* YAl3N4 in Cm, In on Y's site, an ordered alloy, with the pure elements as reservoirs: DFT-HSE06 (remark: a hybrid suits this metal reservoir poorly; not checked against measurements) formation energy (E_F = E_g/2) 2.29 eV, stable charge state q at midgap E_F 0.00 e, E_form at the VBM (q = 0) 2.29 eV
* tetragonal PbTiO3 in P4mm, H on O's site, on the 1b site with 1 Ti neighbours at a mean 1.76 Å, with the pure elements as reservoirs: DFT-HSE06 (remark: not checked against measurements) formation energy (E_F = E_g/2) 3.52 eV, stable charge state q at midgap E_F 1 e, E_form at the VBM (q = +1) 1.95 eV, E_form at the VBM (q = 0) 4.28 eV
* zinc-blende SiC, substitutional Mo on the Si site (Mo_Si), with the pure elements as reservoirs: rev-vdW-DF2 with HSE06 band edges (remark: not checked against measurements) formation energy (E_F = E_g/2) 3.76 eV, stable charge state q at midgap E_F 1 e
* 2H-WSe2, substitutional Ce on the W site (Ce_W), with the pure elements as reservoirs: DFT-HSE06 (remark: a hybrid suits this metal reservoir poorly; not checked against measurements) formation energy (E_F = E_g/2) -0.78 eV, stable charge state q at midgap E_F -2 e, E_form at the VBM (q = 0) -0.20 eV, E_form at the VBM (q = -1) 0.00 eV, E_form at the VBM (q = -2) 0.73 eV